ZnCdV$_{2}$O$_{7}$ [No. 12], C2 order with 67% unlike pairs | r2SCAN (remark: doubtful: it includes the strain energy of another functional's geometry) | formation energy from the elements -2.21 eV per atom
ZrN [P63/mmc], started as P-3m1 | optB86b-vdW | formation energy from the elements -1.94 eV per atom; vs measured: ZrN (Fm-3m): formation enthalpy -87 kcal/mol (298 K)
ScZrCu$_{2}$ [No. 6] | PW91 (remark: doubtful: it includes the strain energy of another functional's geometry) | formation energy from the elements -0.18 eV per atom
CoPtNi$_{2}$ [No. 47] | WC (remark: doubtful: it includes the strain energy of another functional's geometry) | formation energy from the elements -0.01 eV per atom
La$_{2}$Mn$_{2}$O$_{7}$ [No. 227] | r2SCAN+rVV10 (remark: doubtful: it includes the strain energy of another functional's geometry) | formation energy from the elements -2.86 eV per atom
TaReS3Se [P3m1] | MACE-MPA-0 (machine-learned potential) (remark: doubtful: it includes the strain energy of another functional's geometry) | formation energy from the elements -0.60 eV per atom
CuTaO3 [Cmcm] | MACE-MPA-0 (machine-learned potential) | formation energy from the elements -2.10 eV per atom
AuMg$_{4}$As$_{3}$ [No. 187] | LDA (remark: doubtful: it includes the strain energy of another functional's geometry) | formation energy from the elements -0.27 eV per atom
Si$_{5}$C$_{3}$Ge$_{2}$ [No. 44] | LDA | formation energy from the elements 0.53 eV per atom
Sc$_{5}$Al$_{3}$N$_{8}$ [No. 10], Pm order with 46% unlike pairs | optB88-vdW (remark: doubtful: it includes the strain energy of another functional's geometry) | formation energy from the elements -1.86 eV per atom
Cd$_{2}$STe [No. 156] | PBEsol | formation energy from the elements -0.46 eV per atom
Sn$_{4}$ZnSe$_{5}$ [No. 139] | LAK (remark: doubtful: it includes the strain energy of another functional's geometry) | formation energy from the elements -0.34 eV per atom